First-principles data

With DFT-r2SCAN, we obtain for GeHfTa (I4/mmm) an E_f of -0.63 eV per atom.